Computed values

crystal; case; method; remark; result
bare m-HfO2(001) surface; ordered monolayer of the alcohol C18H38O (R-OH → RO* + H*, R = octadecyl, H* on a surface anion), 2.53 molecules per nm², 2 per cell; rev-vdW-DF2; -; "gauche defect count of the molecular tails 0 per cell; average number of bonds to the surface 2 per molecule; average length of the bonds between the molecule's oxygen and surface hafnium 2.15 Å"
clean copper (111) surface; ordered monolayer of the thiol C11H25NS (R-SH → RS* + ½ H2, R = 11-aminoundecyl), 5.21 molecules per nm², 2 per cell; rev-vdW-DF2; without the metal adatoms that real thiolates bind; "gauche defect count of the molecular tails 0 per cell; average number of bonds to the surface 3 per molecule; average length of the bonds between the molecule's sulfur and surface copper 2.40 Å"
clean tungsten (110) surface; ordered monolayer of the phosphonic acid C18H39O3P (R-PO(OH)2 → RPO3* + H2, R = octadecyl), 4.04 molecules per nm², 2 per cell; rev-vdW-DF2; -; "gauche defect count of the molecular tails 0 per cell; average number of bonds to the surface 3 per molecule; average length of the bonds between the molecule's oxygen and surface tungsten 2.07 Å"
bare monoclinic ZrO2(-111); ordered monolayer of the amine C4H11N (R-NH2 → RNH2*, R = butyl), 2.25 molecules per nm², 1 per cell; rev-vdW-DF2; -; "gauche defect count of the molecular tails 0 per cell; average number of bonds to the surface 1 per molecule; length of the bond between the molecule's nitrogen atom and the surface zirconium atom 2.39 Å"
clean molybdenum (110) surface; ordered monolayer of the phosphonic acid C10H6F17O3P (R-PO(OH)2 → RPO3H* + ½ H2, R = 1H,1H,2H,2H-perfluorodecyl), 2.38 molecules per nm², 1 per cell; rev-vdW-DF2; -; "gauche defect count of the molecular tails 0 per cell; average number of bonds to the surface 3 per molecule; average length of the bonds between the molecule's oxygen and surface molybdenum 2.22 Å"
bare Cu2O(111) surface; ordered monolayer of the phosphonic acid C10H6F17O3P (R-PO(OH)2 → RPO3H* + H*, R = 1H,1H,2H,2H-perfluorodecyl, H* on a surface anion), 3.23 molecules per nm², 1 per cell; rev-vdW-DF2; "a non-stoichiometric surface may be more stable; includes a rearrangement of the surface"; "gauche defect count of the molecular tails 0 per cell; average number of bonds to the surface 1 per molecule; length of the bond between the molecule's oxygen atom and the surface copper atom 1.86 Å"
hydroxylated α-Al2O3(0001) (15.3 bridging OH/nm²); ordered monolayer of the aminosilane C22H49NSi (O-H* + R-SiMe2(NMe2) → O-SiMe2R* + HNMe2, R = octadecyl), 3.41 molecules per nm², 2 per cell; rev-vdW-DF2; -; "gauche defect count of the molecular tails 0 per cell; average number of bonds to the surface 1 per molecule; average length of the bonds between the molecule's silicon and surface oxygen 1.68 Å"
clean ruthenium (0001) surface; ordered monolayer of the thiol C11H24S (R-SH → RS* + ½ H2, R = undecyl), 5.29 molecules per nm², 1 per cell; rev-vdW-DF2; -; "gauche defect count of the molecular tails 0 per cell; average number of bonds to the surface 3 per molecule; average length of the bonds between the molecule's sulfur and surface ruthenium 2.34 Å"